First-principles data

| Compound | Case | Functional | Remark | Result |
|---|---|---|---|---|
| acetylacetone (enol) adsorbed on amorphous Ta2O5 with 4.7 OH per nm² | associative (non-dissociative) adsorption at 0.79 nm⁻² | r²SCAN+rVV10 | one small patch, and a learned potential made the glass; the surface is metastable, as it has a lower form | sum of the net atomic Bader charges over the adsorbate 0.07 e; adsorption-induced vacuum level shift -0.09 eV |
| MoCl5 adsorbate on the Si termination of Mo3Si(110) with an existing N(CH3)2 adlayer (3.0 N(CH3)2 nm⁻²) | A = 1.35 nm² | rev-vdW-DF2 | the layer rearranges into a higher form than its reference, and a lower one may exist | Bader net charge Q_ads -1.64 e; adsorption-induced work function change 1.30 eV; upper end of the adsorbate's harmonic vibrational spectrum 322 cm⁻¹ |
| SiHCl3 on freestanding 1L-WSe2 | associative (non-dissociative) adsorption at 0.66 nm⁻² | r²SCAN+rVV10 | - | sum of the net atomic Bader charges over the adsorbate -0.01 e; adsorption-induced vacuum level shift -0.22 eV |
| Hf(NH2)CpCl3 adsorbed on Hf/N-terminated HfN(100) | - | rev-vdW-DF2 | - | Bader net charge Q_ads -1.03 e; ΔΦ upon adsorption (1 adsorbate per 1.54 nm²) -0.03 eV; upper end of the adsorbate's harmonic vibrational spectrum 3365 cm⁻¹ |
| hexafluorobutadiene adsorbed on Si(111), with one Cl on each top Si atom | associative (non-dissociative) adsorption at 0.87 nm⁻² | r²SCAN+rVV10 | - | sum of the net atomic Bader charges over the adsorbate -0.01 e; adsorption-induced vacuum level shift -0.02 eV |
| Ni(CO)4 adsorbed on the I-precovered (4.3 nm⁻²), Ni/Si-terminated NiSi(111) surface | A = 1.16 nm² | rev-vdW-DF2 | - | Bader net charge Q_ads -0.05 e; adsorption-induced work function change 0.02 eV; upper end of the adsorbate's harmonic vibrational spectrum 2098 cm⁻¹ |
| WF6 on a GaAs(100)-(2×2) surface terminated by As-S heterodimers | associative (non-dissociative) adsorption at 0.78 nm⁻² | r²SCAN+rVV10 | the gap nearly closes, so it's sensitive to the cell and method | sum of the net atomic Bader charges over the adsorbate -0.12 e; adsorption-induced vacuum level shift -0.07 eV |
| HBr adsorbed on Br-precovered (8.6 nm⁻²) Al-terminated Al3Ti(110) | A = 1.4 nm² | rev-vdW-DF2 | the surface itself rearranges; the layer rearranges into a lower form than its reference; the layer has a lower arrangement that the search missed; may include a further rebuilding of the surface | Bader net charge Q_ads -0.03 e; adsorption-induced work function change 0.20 eV; upper end of the adsorbate's harmonic vibrational spectrum 2316 cm⁻¹ |
| ZrCp(NMe2)3 adsorbed on a free monolayer of MoS2, with one top S in 16 missing | associative (non-dissociative) adsorption at 0.72 nm⁻² | r²SCAN+rVV10 | the gap nearly closes, so it's sensitive to the cell and method | sum of the net atomic Bader charges over the adsorbate 0.06 e; adsorption-induced vacuum level shift -0.33 eV |
| HNMe2 adsorbed on α-quartz SiO2(10-10) with 7.6 vicinal silanols per nm² | associative (non-dissociative) adsorption at 0.76 nm⁻² | r²SCAN+rVV10 | at best metastable, as a reacted form is lower in r2SCAN+rVV10 | sum of the net atomic Bader charges over the adsorbate 0.17 e; adsorption-induced vacuum level shift -1.00 eV |
| CH2 on EtCp-precovered Ir(111) (1.9 EtCp/nm²) | A = 1.61 nm² | rev-vdW-DF2 | an adsorbed state may be short-lived | Bader net charge Q_ads -0.27 e; adsorption-induced work function change -0.03 eV; upper end of the adsorbate's harmonic vibrational spectrum 2951 cm⁻¹ |
| Hf(NEtMe)4 adsorbed on bare hexagonal La2O3(0001) | associative (non-dissociative) adsorption at 0.83 nm⁻² | r²SCAN+rVV10 | - | sum of the net atomic Bader charges over the adsorbate -0.09 e; adsorption-induced vacuum level shift -0.15 eV |
| GaEt3 adsorbed on fluorinated β-Ga2O3(010), with 2.9 terminal F and 8.7 bridging F per nm² | associative (non-dissociative) adsorption at 0.73 nm⁻² | r²SCAN+rVV10 | the surface is metastable, as it has a lower form; at best metastable, as a reacted form is lower in r2SCAN+rVV10 | sum of the net atomic Bader charges over the adsorbate 0.24 e; adsorption-induced vacuum level shift -0.78 eV |
| CH3CH2OH adsorbed on Mo(110) precovered with 10.7 CO per nm² | 1.12 nm² cell | rev-vdW-DF2 | - | Bader net charge Q_ads 0.12 e; adsorption-induced work function change -0.64 eV; upper end of the adsorbate's harmonic vibrational spectrum 3439 cm⁻¹ |
| C2H4 adsorbed on Al/Rh-terminated RhAl(110) precovered with 5.9 AlCl per nm² | 1.01 nm² cell | rev-vdW-DF2 | - | Bader net charge Q_ads -0.16 e; adsorption-induced work function change -0.07 eV; upper end of the adsorbate's harmonic vibrational spectrum 3093 cm⁻¹ |
| SiH2 adsorbed on the Ru/Si-terminated (110) facet of RuSi with CsCl-type structure at an Si precoverage of 8.2 per nm² | A = 0.97 nm² | rev-vdW-DF2 | - | Bader net charge Q_ads 0.29 e; adsorption-induced work function change -0.02 eV; upper end of the adsorbate's harmonic vibrational spectrum 2085 cm⁻¹ |
| N adatom on the Ru(0001) surface with an initial Cl areal density of 5.9 nm⁻² | A = 1.02 nm² | rev-vdW-DF2 | - | Bader net charge Q_ads -0.83 e; adsorption-induced work function change 0.14 eV; upper end of the adsorbate's harmonic vibrational spectrum 569 cm⁻¹ |
| CH3 adsorbed on the Si-terminated (112) surface of tetragonal WSi2 precovered with Si at 14.5 nm⁻² | A = 1.24 nm² | rev-vdW-DF2 | the surface itself rearranges; an adsorbed state may be short-lived; the search may have missed a lower arrangement of the layer | Bader net charge Q_ads -0.63 e; adsorption-induced work function change -0.16 eV; upper end of the adsorbate's harmonic vibrational spectrum 3028 cm⁻¹ |
| SiH3SiH2 adsorbate on the Si termination of NbSi2(10-12) with an existing CH3 adlayer (7.8 CH3 nm⁻²) | A = 1.53 nm² | rev-vdW-DF2 | the surface itself rearranges; the layer rearranges into a higher form than its reference, and a lower one may exist; may include a further rebuilding of the surface | Bader net charge Q_ads -0.54 e; adsorption-induced work function change 0.15 eV; upper end of the adsorbate's harmonic vibrational spectrum 2146 cm⁻¹ |
| SF6 adsorbed on GaN(0001), with NH2 on three in four of the top Ga atoms and NH3 on the rest | coverage 0.95 per nm², intact | r²SCAN+rVV10 | the slab has an unscreened polarization field | sum of the net atomic Bader charges over the adsorbate -0.02 e; adsorption-induced vacuum level shift -0.05 eV |
| SF6 adsorbed on bare Cu(100) | coverage 0.99 per nm², intact | r²SCAN+rVV10 | at best metastable, as a reacted form is lower in r2SCAN+rVV10 | sum of the net atomic Bader charges over the adsorbate -0.06 e; work function change upon adsorption -0.15 eV |
| SF6 adsorbed on bare β-Si3N4(0001) | coverage 0.67 per nm², intact | r²SCAN+rVV10 | the surface is metastable, as it has a lower form; at best metastable, as a reacted form is lower in r2SCAN+rVV10 | sum of the net atomic Bader charges over the adsorbate -0.04 e; adsorption-induced vacuum level shift -0.74 eV |
| CF4 adsorbed on fluorinated bixbyite In2O3(111), with 3.4 bridging F per nm² | coverage 0.56 per nm², intact | r²SCAN+rVV10 | - | sum of the net atomic Bader charges over the adsorbate -0.02 e; adsorption-induced vacuum level shift -0.20 eV |
| SiH3Cl/PtSi(011) (b < a < c setting, Si-terminated) with 15.8 Si/nm² preadsorbed | A = 1.58 nm² | rev-vdW-DF2 | the search may have missed a lower arrangement of the layer | Bader net charge Q_ads -0.04 e; adsorption-induced work function change -0.10 eV; upper end of the adsorbate's harmonic vibrational spectrum 2191 cm⁻¹ |